Ti4W8Au3 (space group I4mm) by r²SCAN (remark: the magnetic order is undecided) => largest atomic moment 0.67 μB, magnetisation 0.00 T, size of the spin polarisation at Fermi level 0.00 %, lead of parallel spins over the best other order -1 meV per magnetic atom